Simulation summary

* vacancy-compensated Gd-doped ZrO$_{2}$ in the antipolar Pbca structure, 6.25% Gd on cation sites, 1.56% V_O on O sites, polar-phase (111) in-plane lattice, ε$_{∥}$ = -2%, this phase in its lowest-energy epitaxial orientation, single quasirandom Zr$_{30}$Gd$_{2}$O$_{63}$ supercell: r2SCAN+rVV10 volume per cation 33.38 Å^3, (σ$_{xx}$ + σ$_{yy}$)/2 with z along the plane normal, tensile positive -7.4 GPa
* a-InGaZnO$_{4}$ (cooling rate 3 K/ps), O atom (bonded to 1 In and 3 Zn; 2.61 Å from the defect) at an O vacancy holding two H (charge +2; as one H on metal and a hydroxyl; the missing O was bonded to 2 In, 1 Ga and 1 Zn; nearest metals Ga at 1.9 Å, Zn at 2.1 Å, In at 2.3 Å, In at 2.5 Å and Zn at 3.3 Å): LAK on r2SCAN geometries (remark: such values missed their lab check; a learned potential made the glass) ¹⁷O quadrupolar coupling constant C_Q -1.94 MHz